Simulation summary

substitutional nitrogen (N_O) near the interface in an amorphous Al2O3-on-InGa3Zn2O8 stack, both layers amorphous, layer: amorphous InGa3Zn2O8, distance from interface 1: 6.3 Å, bonded atoms: 1 Ga + 2 In + 1 Zn; TASK (remark: one site in one model; includes a wider rearrangement of the stack; a lower state of another sort isn't counted; not converged with the cell's size; an unsure charge correction; the same calculation in HSE06 missed its lab check); effective correlation energy U_eff at charge state +4: 0.45 eV
2H-WSe2, Cl incorporated on the Se sublattice, net magnetization 0 μB (q = +1), 1 μB (q = 0); HISS + one-dimensional multiphonon theory with HSE06 coupling (remark: the carrier changes its orbital on the way; from an extrapolated curve; near or past the s-wave limit, so it only shows fast capture; such values missed their lab check badly, and real capture can be far faster); direct non-radiative multiphonon capture cross-section for electrons at room temperature, defect initially in charge state +1: 1.6e-13 cm²
the aqueous cleavage of the Si-O bond of Si-OH at a corner of the cube Si8O12, whose other corners bear H (a cluster model of SiO2) by F⁻, 3 further explicit waters, etchant at 1 mol/L, associative path; ωB97M-V/SMD//B3LYP-D4 (remark: this method missed its lab check); reactant-complex free energy at 25 °C, referenced to the free reactants: 19.2 kJ/mol; relative Gibbs energy of TS1 (Si-F formation, 25 °C, separated reactants taken as zero): 44.8 kJ/mol; free energy of the adduct intermediate relative to the isolated reactants at 25 °C: 20.5 kJ/mol; ΔG_TS2 relative to the free reactants (Si-O breaking, T = 25 °C): 110.2 kJ/mol; relative free energy of the product complex (PC) at 25 °C, with the sum of the isolated reactants set to zero: 95.5 kJ/mol
vacancy-compensated Tb-doped ZrO2 (monoclinic, P21/c) with 12.5% Tb on cation sites and 3.12% vacancies on O sites, 0 GPa, Zr28Tb4O62 quasirandom supercell, single configuration; r²SCAN; mean static relative permittivity at constant strain: 20.0; minimum principal static dielectric constant (clamped, constant strain): 17.2; middle eigenvalue of the static dielectric tensor at fixed strain: 20.6; largest principal static relative permittivity ε^S: 22.2
reaction Rh(CH2CHCHCH2)Cp(g) + 9 HCOOH(g) → Rh(s) + 18 CO(g) + 29/2 H2(g); r²SCAN+rVV10//rev-vdW-DF2 (remark: this method missed its lab check, putting depositions too far uphill); ΔE_rxn (electronic): 22.87 eV; Δ_rG at 200 °C, p_i = 1 bar for every gas: 4.25 eV; Δ_rG at 300 °C, p_i = 1 bar for every gas: 1.15 eV; Δ_rG at 400 °C, p_i = 1 bar for every gas: -1.98 eV
baddeleyite-type HfO2, pair made of Zr incorporated on the Hf sublattice and C incorporated on the O sublattice, charge +3, spin 1/2, on the O site with 3 Hf at a mean 2.08 Å, about C1 symmetry, nucleus: Hf with 7 O at 2.07 to 2.20 Å, 2.91 Å from the atom with the most spin; PBEsol on HSE06 geometries (remark: the isotropic part lacks core polarization); A_iso(¹⁷⁷Hf): 16.4 MHz; dipolar ¹⁷⁷Hf hyperfine coupling constant T (A∥ = a_iso + 2T): 2.04 MHz
diamond cubic Si, pair made of substitutional Te and substitutional Au, charge +1, spin 1, about C3v symmetry, nucleus: Si with 4 Si at 2.34 to 2.36 Å, 3.86 Å from the atom with the most spin, mean of 6 alike; PBEsol on HSE06 geometries (remark: the ground state is unsure); Voronoi atomic spin population ρ: 0.043 electrons
one Sc atom on free-standing nanoporous graphene with a F-terminated one-ring pore (6 C atoms removed, 6 rim atoms each bonded to one F); r²SCAN+rVV10 (remark: this method missed its lab check; a lower state that displaces an atom of the sheet isn't counted); E_ads at the most favorable site, referenced to the isolated atom, positive for binding: 2.23 eV; lowest-energy-site energy with respect to bulk scandium: 1.97 eV; most favourable site energy, adatom on the perfect sheet taken as zero: -0.67 eV